Calculated properties

Formula; Symmetry; Case; Method; DFT-RPBE adsorption energy Ead of molecularly adsorbed CO [eV]
Hf5Ru3; No. 123; (001)-oriented surface; RPBE; -3.39
BaAu11Zn; No. 12; (001)-oriented surface; RPBE; -0.33